First-principles data

InSbSe3 (R3m) / DFT-LDA (remark: doubtful: the gap is so narrow that the bands may be inverted) / electron effective mass: 0.22 electron masses
ZnSnSeTe (P3m1) / DFT (PBEsol) (remark: doubtful: the gap is so narrow that the bands may be inverted) / electron effective mass: 0.30 electron masses
laitakarite (Bi4Se3), +3% biaxial strain in the (11-20) plane / PBE+D3(BJ) / energy relative to the unstrained cell: 10.55 meV/atom / mean in-plane stress, positive in tension: 1.857 GPa
TiZrSe4 (P2/m), -0.75% biaxial strain in the (100) plane / PBE+D3(BJ) (remark: doubtful) / density of states within about 0.2 eV of the Fermi level: 0.227 states/eV per atom
β-Ge3N4 (P63/m) / MS2 (remark: doubtful: it includes the strain energy of another functional's geometry) / formation energy: -0.20 eV per atom; vs expt.: Ge3N4 (phase not stated): formation enthalpy -65.3 kJ/mol (298 K)
Al3As2Sb (P3m1), +0.75% uniaxial strain along [0001] / HSE06@PBE / computed smallest direct gap: 1.342 eV
HgMnSSe (P3m1) / MACE-MPA-0 (machine-learned potential) (remark: not the ground state) / formation energy: -0.31 eV per atom
ZnCaMgO3 (P3m1) / DFT (PBE) / formation energy: -2.19 eV per atom